Computed values

compound  space group  method  result
ScRh4CuAl2 intermetallic  P4/mmm, tetragonal  r²SCAN  colour CIELAB (L*) 78; colour CIELAB (a*) -5; colour CIELAB (b*) 2; colour CIELAB (C*) 5
HfTiCSe  P6_3mc, hexagonal  r²SCAN  wavelength (dip in reflectance) 440 nm; reflectance (dip in reflectance) 30 %